formula	case	theory	remark	result
SiO₂(101) (α-cristobalite, 4.9 single silanols/nm²)	band of the torsion of OH bonded to Si (one mode per cell) at the reacting site before the step Hf-O-H* + ZrCl4 → Hf-O-ZrCl3* + HCl (earlier: HfCl4 binds at O-H and loses Cl as HCl, then H2O replaces the grafted group's Cl with OH, releasing HCl (three times)), cell area 1.6 nm²	DFT-PBEsol	such values missed their lab check in r2SCAN+rVV10	vibrational frequency in the harmonic approximation 869 cm^-1
free-standing (111)-cut slab of CaF₂-type CeO₂ (Fm-3m) containing 6 cation planes	(1×2) slab cell, clean, 2 Y-for-Ce substitution and 1 V_O per 102 Å² surface unit cell, dopants at the slab centre	LDA on r²SCAN+rVV10 geometries	not checked against measurements	solution energy (taking up bixbyite Y2O3 and giving off fluorite CeO2) 0.401 eV per Y; magnitude of the change in the vacuum-level step ΔE_vac due to doping 0.10 eV